First-principles data

reaction Mo(CH2CHCH2)Cp(CO)2* → MoCp(CO)2* + CH2CHCH2* on Mo(110) precovered with 1.7 CH2CHCH2 per nm², 1.75 nm² surface supercell
functional: harmonic transition-state theory on r²SCAN+rVV10//rev-vdW-DF2
remark: the same calculation in rev-vdW-DF2 missed its lab check on clean surfaces' barriers; may be too fast, as any rise to the separated fragments isn't counted
decadic logarithm of the reactive sticking coefficient at 300 °C in the absence of blocking by the layer: 0.0

bond-breaking step RuO$_{3}$* → RuO$_{2}$* + oxygen adatom on ruthenium (0001) with a preadsorbed CO density of 7.9 nm⁻², 1.02 nm² surface supercell
functional: harmonic transition-state theory on rev-vdW-DF2
remark: this method missed its lab check on clean surfaces' barriers; any barrier to entering the layer is left out
decadic logarithm of the reactive sticking coefficient at 300 °C in the absence of blocking by the layer: 0.0